{"formula": "reaction Mo(PhEt)2* → Mo(cyclo[C(CHCH3)CHCHCHCHCH])(PhEt)* + H* on Mo(110) precovered with 0.6 PhEt per nm²", "case": "1.75 nm² cell, PhEt: ethylbenzene", "xc": "harmonic transition-state theory on r2SCAN+rVV10//rev-vdW-DF2", "remark": "the same calculation in rev-vdW-DF2 missed its lab check on clean surfaces' barriers; may be too fast, as any rise to the separated fragments isn't counted", "log10 of the forward rate constant in s⁻¹ (200 °C)": 10.5, "log10 of the forward rate constant in s⁻¹ (300 °C)": 11.0, "log10 of the forward rate constant in s⁻¹ (400 °C)": 11.4}
{"formula": "splitting of an acac ligand from adsorbed Ir(acac)3, giving adsorbed Ir(acac)2 and co-adsorbed acac, on the iridium (211) surface precovered with 5.5 NH per square nanometre", "case": "1.82 nm² cell, acac: acetylacetonate", "xc": "harmonic transition-state theory on rev-vdW-DF2", "remark": "this method missed its lab check on clean surfaces' barriers; the layer rearranges into a higher form than its reference, and a lower one may exist; the search may have missed a lower arrangement of the layer; DFT didn't follow the whole path; may be too fast, as any rise to the separated fragments isn't counted", "log10 of the forward rate constant in s⁻¹ (200 °C)": -6.5, "log10 of the forward rate constant in s⁻¹ (300 °C)": -2.8, "log10 of the forward rate constant in s⁻¹ (400 °C)": -0.3, "log10 of the reaction probability per collision from the gas (300 °C, if the layer doesn't block it)": -13.2}
{"formula": "reaction Ru(C6H6)(chd)* → Ru(chd)* + C6H6* on Ru(10-15) precovered with 5.9 O per nm²", "case": "1.69 nm² cell, chd: 1,3-cyclohexadiene", "xc": "harmonic transition-state theory on r2SCAN+rVV10//rev-vdW-DF2", "remark": "the same calculation in rev-vdW-DF2 missed its lab check on clean surfaces' barriers; the layer rearranges into a higher form than its reference, and a lower one may exist; an adsorbate's ring lies on the surface, and has nearly left its metal; the search may have missed a lower arrangement of the layer; may be too fast, as any rise to the separated fragments isn't counted", "log10 of the forward rate constant in s⁻¹ (200 °C)": 9.4, "log10 of the forward rate constant in s⁻¹ (300 °C)": 10.0, "log10 of the forward rate constant in s⁻¹ (400 °C)": 10.5}
{"formula": "the reaction HCOOH* → COOH* + H* on Rh(111) precovered with 1.3 hfac per nm²", "case": "1.57 nm² cell, hfac: hexafluoroacetylacetonate", "xc": "harmonic transition-state theory on RPBE//rev-vdW-DF2", "log10 of the forward rate constant in s⁻¹ (200 °C)": 7.3, "log10 of the forward rate constant in s⁻¹ (300 °C)": 8.2, "log10 of the forward rate constant in s⁻¹ (400 °C)": 8.9, "log10 of the backward rate constant in s⁻¹ (300 °C, per site at unit coverages)": 3.9}